Computed values

LDA predicts that the Co₂Ga₂Sr (100) surface in I4/mmm (film 4.1 angstroms in thickness) (remark: doubtful) has a spin polarization near E_F of -44.22 %. SevenNet-0 (machine-learned potential) gives Sc3HfPd4 in R-3m a VRH shear modulus G of 8.12 GPa, an E_Hill of 23.80 GPa, an elastic stiffness constant C11 of 144.7 GPa, an elastic stiffness constant C12 of 113.7 GPa, an elastic stiffness constant C13 of 99.12 GPa and an elastic stiffness constant C33 of 141.2 GPa. GGA-PBEsol gives Cd₂Hg₂SeTe₃ in Cm an average volume per atom of 33 Å3/atom. HSE gives the CdCu₂GeS₃Te (010) surface in Cm (film 4.0 angstroms in thickness) a calculated lowest direct bandgap of 2.392 eV. LDA gives the (110) surface of Zr4Ag in I4/m (10.0 Å film) a D(E) averaged from about 0.2 eV below to about 0.2 eV above E_F of 1.465 states/eV per atom. HSE predicts that CdGeK₂S₂Se₂ in C2 has an average volume per atom of 27 Å3/atom. r²SCAN gives BeCa₂N₂ in I4/mmm an a of 3.553 Å, a c lattice constant of 11.52 Å, a D_calc of 2.678 g/cc, an average nearest-neighbor distance ⟨d_NN⟩ of 1.892 Å and a separation of the closest pair of atoms of 1.531 Å. MVS predicts that AgRh₂Y₃ in P4/mmm has a D(E) averaged from about 0.2 eV below to about 0.2 eV above E_F of 0.592 states/eV per atom. MACE-MPA-0 (machine-learned potential) gives the (110) surface of AcBr2I in Cmcm (8.9 Å film) a γ_surf of 0.3 J/m2. r²SCAN gives the (11-20) surface of Mn3Fe5 in R-3m (6.1 Å film) (remark: doubtful) a D(E) averaged from about 0.2 eV below to about 0.2 eV above E_F of 0.834 states/eV per atom, a spin polarization near E_F of -45.16 % and a maximum spin magnetic moment on a single atom of 3.569 μ_B. HSE predicts that the point defect Zr_Ti (site 3 of 4) in CN₇Nb₃Ti₅ in Cm (1/10 substitution) has a D(E) averaged from about 0.4 eV below to about 0.4 eV above E_F of 0.306 states/eV per atom. LAK predicts that In₅NP₄ in Cm has a calculated energy gap between occupied and unoccupied states of 0.000 eV. r2SCAN+D3(BJ) gives the point defect N_O (site 8 of 9) in Al₂O₃ in Pm (1/18 substitution) an energy of substitution of 5.4 eV. rev-vdW-DF2 predicts that a 2D sheet of RhS₈Sb₃ in R3̄m (thickness of 2 layers) has a cleaving energy of 0.3 J/m2. HSE gives BaScAuTe3 in Cmcm a calculated lowest direct bandgap of 1.051 eV and a hole effective mass (harmonic mean over directions) of 0.267 m0. r²SCAN gives Al₂Ga₃N₆Y in P2 a median of the optical transition energies of 7.369 eV. r2SCAN-L gives the GaH₂K (001) surface in Cmcm (film 13.5 angstroms in thickness) an E_vac − E_CBM of 2.5 eV. MS2 predicts that β-N₄Si₃ has a hole effective mass (harmonic mean over directions) of 1.007 m0. GGA-PBEsol predicts that Ge₂Ir₃Sc₃Si in P31m has a D(E) averaged from about 0.4 eV below to about 0.4 eV above E_F of 0.336 states/eV per atom. LDA predicts that MgNiZn₁₁ in P1̄ (remark: doubtful: the k-mesh, or the interpolation on it, may be too coarse) has a D(E) averaged from about 0.4 eV below to about 0.4 eV above E_F of 0.293 states/eV per atom. r²SCAN gives the Cs₂LiSb (010) surface in Cmcm (film 21.8 angstroms in thickness) an E_vac − E_CBM of 2.0 eV. HISS gives the C₃HfSi₂ (100) surface in Imm2 (film 4.8 angstroms in thickness) an E_vac − E_CBM of 4.1 eV. r2SCAN+SOC gives In substituting for Ge (next to 1 Ge, 4 Si, 1 V and 4 W) in VW2Ge3Si3 in I4mm (1 in 12) (remark: doubtful: it includes the strain energy of another functional's geometry) an energy of substitution of 1.4 eV. r²SCAN gives the Hg₂MgSe₃ (100) surface in Imm2 (film 10.8 angstroms in thickness) an ionization potential (IP) of 5.8 eV.